Calculations on BaMoBiO₆ (No. 149) with PET-OMat-S (machine-learned potential) yield an elastic tensor component C44 of 25.65 GPa, an isotropic Poisson ratio (VRH) of 0.343, a speed of sound (longitudinal, polycrystalline) of 4.272 km s⁻¹, a speed of sound (shear waves, polycrystal) of 2.088 km s⁻¹ and an elastic Debye temperature θD of 269.3 K.
With HSE06, we obtain for CsScMnI6 (P312) (-1.5% biaxial strain in the (0001) plane) a net spin moment of 0.56 μB/atom.
With PET-MAD-S 1.6 (machine-learned potential), we obtain for WAs₂ (No. 36) an atomic volume of 17.2 Å³ per atom.
With PBEsol, we obtain for Pb₃STeSe (No. 12) (+2.4% biaxial strain in the (100) plane, other dimensions held) a calculated minimum direct energy gap of 0.427 eV.
With r2SCAN, we obtain for HfCoGa5 (P4/mmm) an E_form of -0.35 eV per atom.
With MACE-MPA-0+D3(BJ) (machine-learned potential), we obtain for Li₃ReO₄ (No. 44) (remark: without LO-TO splitting) a top zone-centre optical mode of 902 cm⁻¹.
Calculations on MnGa2S2Se2 (P1) with r2SCAN yield an E_form of -0.87 eV per atom.
Calculations on CaTiCl₆ (No. 148) with SCAN+rVV10 yield an atomic volume of 24.4 Å³ per atom.
Calculations on AsSb₅ (No. 8) with rev-vdW-DF2 yield an atomic volume of 30.9 Å³ per atom.
With PET-MAD-S 1.6 (machine-learned potential), we obtain for ZrRuSi (Ima2) an E_form of -1.01 eV per atom.
Calculations on Ag8Pb (I4/mmm) with LDA (remark: doubtful) yield a density of electronic states g(E) within roughly 0.2 eV on either side of the Fermi level of 0.227 states/eV per atom.
Calculations on Si₅C (No. 69) with r2SCAN yield a lattice constant a of 3.686 Å, a cell length b of 8.897 Å, a length of lattice vector c of 26.37 Å, a D_calc of 2.342 g/cm3 and an avg. NN distance rNN of 2.102 Å.